First-principles data

At the GGA-PBEsol level, monoclinic Sn$_2$Cr$_3$Te$_8$ (space group C2/m) shows a theoretical band gap of 0.00 eV.
According to LDA+U, trigonal Cu$_2$GaScO$_4$ (space group P$\bar{3}$m1) (cell parameters taken from Cu$_2$GaAlO$_4$) has a theoretical band gap of 1.90 eV.
At the HSE level, trigonal Ba$_3$OS$_2$ (space group P$\bar{3}$m1) (P$\bar{3}$m1 atomic arrangement with 33% mixed pairs) shows a theoretical band gap of 3.09 eV.
According to HSE, trigonal Si$_2$Te$_3$ (space group P$\bar{3}$1m) (shear strain of +1.5% between the [1$\bar{1}$00] and [11$\bar{2}$0] directions) has a theoretical band gap of 0.00 eV. Measurements on unstrained Si2Te3 (hexagonal, P-31c) find a band gap of 1.89 eV.
According to HISS+SOC, triclinic PdPt$_3$Si$_4$ (space group P$\bar{1}$) ([100] axis strained uniaxially by -4.5%) has a theoretical band gap of 0.00 eV.
According to LAK, rhombohedral LaCuSe$_3$ (space group R$\bar{3}$c) has a theoretical band gap of 0.00 eV.
According to LDA, orthorhombic NbAg$_2$ (space group Immm) (cell parameters taken from NbPd$_2$) has a theoretical band gap of 0.00 eV.
According to rev-vdW-DF2, rhombohedral GeSi$_6$C$_3$ (space group R3m) has a theoretical band gap of 0.00 eV.
At the OFR2 level, orthorhombic Ag$_5$Au$_2$SnSb (space group Imm2) shows a theoretical band gap of 0.00 eV.
According to HSE, orthorhombic HfZr$_2$Pt$_4$Bi$_4$ (space group Fmm2) has a theoretical band gap of 0.51 eV.
At the GGA-PBEsol level, RbLi2CrO4 (space group I-42m) (spins antiparallel between neighbouring (001) planes) (remark: doubtful: the gap is so narrow that the bands may be crossed or inverted) shows a theoretical band gap of 0.10 eV.
At the GGA-PBEsol level, tetragonal La$_3$Co$_2$N$_6$ (space group I4/mmm) shows a theoretical band gap of 0.00 eV.
According to PBEsol+DMFT, Hf3Zr3Ru4Ir2 (space group P4/mmm) has a theoretical band gap of 0.00 eV.
At the SOGGA level, monoclinic MoIrNi (space group P2$_1$/m) ((001) plane strained biaxially by -0.5%) shows a theoretical band gap of 0.00 eV.
According to PBEsol+DMFT, YCr2Si2 (space group I4/mmm) (+2% biaxial strain in the (001) plane, other dimensions held) has a theoretical band gap of 0.00 eV.
According to HSEsol, LuScGe2O7 (space group C2) has a theoretical band gap of 5.76 eV.
According to r2SCANh, BeO (space group P42/mnm) (-2% uniaxial strain along [100]) has a theoretical band gap of 9.13 eV. Experiment gives unstrained BeO (P63mc) a band gap of 10.6 eV.
According to GGA-PBEsol, rhombohedral Sc$_4$AgNi$_2$Zn (space group R$\bar{3}$m) has a theoretical band gap of 0.00 eV.
According to HSE12, trigonal Mg$_3$Pd$_4$Ga$_2$ (space group P$\bar{3}$m1) ((0001) plane strained biaxially by -2.4%) has a theoretical band gap of 0.00 eV.
At the r²SCAN level, B2 LuZn (space group Pm$\bar{3}$m) shows a theoretical band gap of 0.00 eV.
According to r²SCAN, chalcopyrite CdGeP2 (space group I-42d) (+0.8% biaxial strain in the (110) plane) has a theoretical band gap of 1.17 eV. When CdGeP2 (chalcopyrite, I-42d) is measured, the band gap is 1.72 eV (300 K, direct, undoped).
According to HSE, rhombohedral HfTi$_2$Cr$_2$N$_5$ (space group R3m) has a theoretical band gap of 0.00 eV.
At the PBE0 level, tetragonal Ag$_2$PbSiO$_4$ (space group I$\bar{4}$) (at 16 GPa) shows a theoretical band gap of 3.08 eV.
According to GGA-PBEsol, cubic CaGeSe$_2$ (space group Fd$\bar{3}$m) has a theoretical band gap of 1.72 eV.